Computed values

Within perturbation theory (r²SCAN), InSbS3 [Pnma] is found to have a high-frequency dielectric constant ε∞ used in the AMSET calculation of 8.4.
ScVNi2Sn2 [R3m] was studied in perturbation theory (r²SCAN), where its high-frequency dielectric constant ε∞ used in the AMSET calculation equals 24.5.
AgZnInTe3 [Cm] was studied in perturbation theory (r²SCAN), where its high-frequency dielectric constant ε∞ used in the AMSET calculation equals 9.2.
Within perturbation theory (r²SCAN), In4SnTe7 [Pmn21] is found to have a high-frequency dielectric constant ε∞ used in the AMSET calculation of 8.7.
Cu2ZnSiSe3S [P1] (temperature: 900, bands: hse06, carriers: holes, doping: 19) was studied in perturbation theory (r²SCAN), where its high-frequency dielectric constant ε∞ used in the AMSET calculation equals 7.9.
CsSn2(AsO4)3 [R-3] (temperature: 900, bands: hse06, carriers: holes, doping: 19) was studied in perturbation theory (r²SCAN), where its high-frequency dielectric constant ε∞ used in the AMSET calculation equals 3.2.
Within perturbation theory (r²SCAN), ordered CuGaSe1.5S0.5 [C2] is found to have a high-frequency dielectric constant ε∞ used in the AMSET calculation of 8.9.
Within perturbation theory (r²SCAN), BaIn2Sb4 [Pnma] is found to have a high-frequency dielectric constant ε∞ used in the AMSET calculation of 20.2.
ordered ZnSiSb0.5As1.5 [C2] (temperature: 600, bands: hse06, carriers: holes, doping: 19) was studied in perturbation theory (r²SCAN), where its high-frequency dielectric constant ε∞ used in the AMSET calculation equals 12.1.
Within perturbation theory (r²SCAN), 1T-GeS2 [P-3m1] is found to have a high-frequency dielectric constant ε∞ used in the AMSET calculation of 7.8.
CuIn5Se4S4 [P-42m] was studied in perturbation theory (r²SCAN), where its high-frequency dielectric constant ε∞ used in the AMSET calculation equals 7.4.
Within perturbation theory (r²SCAN), BaMg2S3 [Immm] is found to have a high-frequency dielectric constant ε∞ used in the AMSET calculation of 4.6.
Within perturbation theory (r²SCAN), Y2TeSe2 [Immm] is found to have a high-frequency dielectric constant ε∞ used in the AMSET calculation of 6.7.
Within perturbation theory (r²SCAN), NbBr2Cl2 [Immm] is found to have a high-frequency dielectric constant ε∞ used in the AMSET calculation of 4.7.
Li2ZnSiTe4 [I-42m] was studied in perturbation theory (r²SCAN), where its high-frequency dielectric constant ε∞ used in the AMSET calculation equals 6.5.
Ag2CdSiTe4 [I-42m] (temperature: 300, bands: hse06, carriers: holes, doping: 19) was studied in perturbation theory (r²SCAN), where its high-frequency dielectric constant ε∞ used in the AMSET calculation equals 9.4.